Simulation summary

formula  space group  system  functional  remark  result
In₂O₃ in the amorphous phase  -  O atom (bonded to 4 In; 3.10 Å from the defect) at an O vacancy holding two H (charge +2; as one H on metal and a hydroxyl; the missing O was bonded to 4 In; nearest metals In at 2.1 Å, In at 2.1 Å, In at 2.4 Å, In at 2.6 Å and In at 3.5 Å)  LAK on r2SCAN geometries  such values missed their lab check; a learned potential made the glass; the sign means little, as η is near 1  nuclear quadrupole coupling constant C_Q of ¹⁷O -1.13 MHz
Cu(110) (clean surface)  -  Si atom (in ClH2Si; bonded to 2 H and Cl, and to 5 Cu of the surface) of the adsorbed product of the step SiH2Cl2 → SiH2Cl* + Cl*, coverage 0.93 per nm²  RPBE ΔSCF on r2SCAN+rVV10 geometries  its lab check passed, but had no case like this; the product may have lower forms  Si 2p3/2 binding energy (referenced to the Fermi level, calibrated to one measured line) 100.68 eV
monoclinic HfO₂  P2₁/c  Ti_Hf-S_O, charge +1, spin 1/2, on the O site with 3 Hf at a mean 2.08 Å, about C1 symmetry, nucleus: Ti with 6 O at 1.87 to 2.45 Å and 1 S at 2.32 Å, part of the defect, 2.32 Å from the atom with the most spin  PBEsol on HSE06 geometries  transition-metal guests' couplings missed their lab check; this charge is never the stable one  isotropic HFCC of titanium-47 0.68 MHz; ⁴⁷Ti anisotropic hyperfine coupling b (A∥ = a + 2b) -0.62 MHz
Mo  Im3̄m  freestanding 1.18-nm-thick (111)-oriented thin film, 13 atomic layers, with 5.8 H atoms/nm² adsorbed in an ordered layer on the top face, 300 K, current along [1-21]  PBEsol on rescaled r2SCAN geometries  not checked against measurements  ballistic conductance normalised to width 7.70 G₀/nm; ballistic conductance normalised to cross-sectional area 0.508 ×10¹⁵ S/m²; ballistic conductance per unit area relative to bulk 0.398; σ/σ_bulk (same constant τ) 0.134; ballistic conductance ratio G/G_clean (same crystallographic direction) 1.00
α-cristobalite SiO₂(101) surface with 4.9 single silanol groups per nm²  -  O atom (bonded to C and Ta; accepting an H bond from O; one of 5 alike) of intact adsorbed Ta(OMe)5, coverage 0.61 per nm²  HSE06 ΔSCF on r2SCAN+rVV10 geometries  not checked against measurements  core-level O 1s binding-energy shift (relative to O bonded to C and Ta in gaseous Ta(OMe)5) -0.23 eV
In-Ga-O in the amorphous phase (In:Ga at. ratio 1:5)  -  O atom (bonded to 3 Ga; 3.08 Å from the defect) at an O vacancy holding one H (charge -1; as H on metal; the missing O was bonded to 4 Ga; nearest metals Ga at 1.4 Å, Ga at 1.8 Å, Ga at 2.3 Å, Ga at 2.5 Å and Ga at 3.3 Å)  LAK on r2SCAN geometries  such values missed their lab check; a learned potential made the glass; it may ionize in a larger cell; metals trap two of the electrons, and in HSE06 such forms are almost never as stable as charge +1  nuclear quadrupole coupling constant C_Q of ¹⁷O 4.92 MHz
reaction Si₃H₈* → SiH₃SiH₂* + SiH₃* on Si-terminated NbSi₂(101̄2) precovered with 7.8 CH₃ per nm²  -  1.53 nm² cell  optB88-vdW//rev-vdW-DF2  the same calculation in rev-vdW-DF2 missed its lab check on clean surfaces' barriers; the surface itself rearranges; it may split as it lands; the saddle has no imaginary mode on a rigid slab; the layer rearranges into a higher form than its reference, and a lower one may exist; may include a further rebuilding of the surface; further bonds break past the saddle  activation barrier relative to the adsorbed reactant 1.40 eV
pristine monoclinic ZrO₂(1̄11)  -  surface O atom (bonded to 3 Zr, and to Sn of the adsorbate; 0.4 Å below the adsorbate-free surface's top heavy atom) beside intact adsorbed Sn(NMe2)4, coverage 0.75 per nm²  r2SCAN ΔSCF on r2SCAN+rVV10 geometries  its lab check passed, but had no case like this  binding energy E_b of the oxygen 1s level with respect to the vacuum level of the surface without adsorbates (calibrated to one measured line) 534.93 eV; O 1s relative binding energy (substrate line set to zero) -0.22 eV; O 1s XPS shift due to initial-state effects, measured from the substrate's own peak -0.10 eV; final-state term of ΔE_B(O 1s) relative to the substrate peak -0.12 eV
the aqueous conversion of [Bi(C3H4N2)2(H2O)6]³⁺ (dodecahedral, singlet, ligand bound by 2 ring N, protonated at ring N ×2) to [Bi(C3H4N2)2(H2O)4]³⁺ (pentagonal pyramidal, singlet, ligand bound by 2 ring N, protonated at ring N ×2)  -  balanced by liquid water; ligand, in any protonation state: imidazole  ωB97M-V/SMD//B3LYP-D4 with no outer waters  not checked against measurements  standard Gibbs free energy change at 25 °C -2.8 kJ/mol
TiN(111), with a full layer of NH in the places of the next N  -  Al atom (bonded to O and 2 C, and to N of the surface) of intact adsorbed AlMe2(OiPr), coverage 1.08 per nm²  r2SCAN ΔSCF on r2SCAN+rVV10 geometries  its lab check passed, but had no case like this; an idealized termination; its calibration, in a metal, may not carry over; the hole is probably overscreened in this small cell  Al 2p3/2 binding energy (referenced to the Fermi level, calibrated to one measured line) 73.13 eV
In-Ga-O in the amorphous phase (In:Ga at. ratio 2:1)  -  O atom (bonded to 1 In and 2 Ga; 3.35 Å from the defect) at interstitial H (charge +1; as a hydroxyl; nearest metals Ga at 2.6 Å, In at 2.7 Å, In at 2.8 Å, In at 2.8 Å and Ga at 3.1 Å)  HSE06 on r2SCAN geometries  such values missed their lab check; a learned potential made the glass  nuclear quadrupole coupling constant C_Q of ¹⁷O 6.27 MHz
Ge(100)-(2×1), with one Cl on each dimer atom  -  one impact of a neutral 25 eV Ar atom, incident along the normal, on a line that passes 0.71 Å from Ge 2.6 Å below the top and 1.29 Å from Ge 4.0 Å below the top, slab at 0 K  r2SCAN+rVV10 on r2SCAN geometries  not checked against measurements; one trajectory, not a mean  residual energy change ΔE (relaxed slab and departed species at rest minus unperturbed slab and free projectile) 2.14 eV